c-elemental silicon, (Ga_Si–In_Si) defect complex, most stable geometry for each charge state
functional: DFT-r2SCAN
remark: the pair may not be bound
relaxation volume (charge -2, Fermi level at the valence band top): 13.8 Å³
relaxation volume (charge -2, Fermi level at the conduction band bottom): 19.5 Å³
slope of the formation energy with tensile biaxial strain in the (001) plane (charge -2, Fermi level at the valence band top): -106 meV/%
slope of the formation energy with tensile strain under uniaxial stress along [110] (charge -2, Fermi level at the valence band top, minimum over orientations): -52 meV/%
slope of the formation energy with tensile strain under uniaxial stress along [110] (charge -2, Fermi level at the valence band top, maximum over orientations): -47 meV/%

face-centered cubic iridium, Ag_Ir defect
functional: DFT-r2SCAN
remark: the same calculation in PBEsol missed its lab check
relaxation volume: 2.3 Å³
slope of the formation energy with tensile biaxial strain in the (111) plane: -81 meV/%
slope of the formation energy with tensile strain under uniaxial stress along [100]: -24 meV/%